1. triclinic C₁₂H₁₆F₆N₂O₄V₂ (space group P1̄, #2): r²SCAN+rVV10 electric field gradient Vzz at N 2.05 ×10²¹ V/m², quadrupole asymmetry parameter for nitrogen 0.39, absolute value of eQV_zz/h at the nitrogen nucleus 1.02 MHz, highest zero-field quadrupole resonance frequency of the N nuclei 0.862 MHz, electric field gradient Vzz at V -3.14 ×10²¹ V/m², quadrupole asymmetry parameter for vanadium 0.19